Calculated properties

Task: estimate the HSEsol result for the Ti₃W₂Zn (110) surface (P4/mmm) (9.0 Å film) (remark: doubtful: it includes the strain energy of another functional's geometry).
Answer: E_surf 2.6 J m-2

Q: What does r2SCAN give for the BaMgIn₃ (100) surface (I-4m2) (9.5 Å film)?
A: The E_surf is 0.7 J m-2.

Task: estimate the SCAN+rVV10 result for the (100) surface of CoNiCu (P4/nmm) (4.9 Å film) (remark: doubtful: it includes the strain energy of another functional's geometry).
Answer: E_surf 2.6 J m-2

Task: estimate the r2SCAN+rVV10 result for the V₉Ir (010) surface (C2/m) (8.4 Å film).
Answer: E_surf 3.1 J m-2

Q: What does r2SCAN+SOC give for the Ti₄IrAu (110) surface (P4/mmm) (8.6 Å film) (remark: doubtful: it includes the strain energy of another functional's geometry)?
A: The E_surf is 2.1 J m-2.

Q: What does PBEsol give for the Rb₅Au₃O₂ (100) surface (Pbam) (14.6 Å film)?
A: The E_surf is 0.3 J m-2.

Q: What does N12 give for the Rb₂NaRhF₆ (110) surface (Fm-3m) (12.0 Å film) (remark: doubtful: it includes the strain energy of another functional's geometry)?
A: The E_surf is 0.4 J m-2.

Task: estimate the optPBE-vdW result for the KAuSe (100) surface (Cmcm) (9.7 Å film) (remark: doubtful: it includes the strain energy of another functional's geometry).
Answer: E_surf 0.3 J m-2

Q: What does PET-OMat-S (machine-learned potential) give for the Ca₂MgPt₂ (100) surface (Immm) (4.3 Å film)?
A: The E_surf is 0.8 J m-2.

Q: What does r2SCAN give for the AgCu₂Al (110) surface (P4mm) (8.7 Å film) (remark: doubtful: the cells may differ in a second way, such as a distortion that only some of them made, so their differences needn't come from the stated change)?
A: The E_surf is 1.2 J m-2.

Q: What does r2SCAN give for the (110) surface of Sc4GeTe4 (C2/m) (11.3 Å film)?
A: The E_surf is 1.0 J m-2.

Q: What does PET-MAD-S 1.6 (machine-learned potential) give for the NbPdGa (110) surface (I4mm) (6.1 Å film)?
A: The E_surf is 1.9 J m-2.

Task: estimate the LDA result for the α-tellurium dioxide (100) surface (P4₁2₁2) (9.7 Å film) (remark: doubtful: it includes the strain energy of another functional's geometry).
Answer: E_surf 0.6 J m-2

Q: What does r2SCAN give for the orthorhombic EuCrO₃ (100) surface (8.1 Å film) (remark: not the ground state)?
A: The E_surf is 1.4 J m-2.

Q: What does HISS give for the YB (100) surface (Cmcm) (3.5 Å film) (remark: doubtful: it includes the strain energy of another functional's geometry)?
A: The E_surf is 1.6 J m-2.

Q: What does PBEsol+U give for the Li₃UO₄ (100) surface (I4/mmm) (11.1 Å film)?
A: The E_surf is 0.7 J m-2.

Task: estimate the PBEsol result for the PdAuIn (11-20) surface (R-3m) (4.4 Å film).
Answer: E_surf 0.9 J m-2

Task: estimate the PBEsol result for the magnesium germanium nitride (110) surface (I-42d) (8.3 Å film).
Answer: E_surf 1.9 J m-2

Q: What does r2SCAN give for the Ta₅VMo₄ (110) surface (P4/mmm) (6.8 Å film)?
A: The E_surf is 2.9 J m-2.

Q: What does PET-OMat-S (machine-learned potential) give for the FeIr₃Ga₂ (101) surface (P4/mmm) (11.4 Å film)?
A: The E_surf is 2.1 J m-2.

Q: What does r2SCAN give for the Mg₂CdTe₃ (010) surface (Cc) (6.8 Å film)?
A: The E_surf is 0.4 J m-2.

Q: What does r2SCAN give for the (100) surface of Ti6CN2O3 (C2/m) (6.4 Å film)?
A: The E_surf is 1.5 J m-2.

Task: estimate the r2SCAN result for the VMo₈ (110) surface (I4/mmm) (13.2 Å film).
Answer: E_surf 3.0 J m-2

Task: estimate the PBEsol result for the (100) surface of LaMnRuP2 (I-4m2) (10.0 Å film).
Answer: E_surf 1.9 J m-2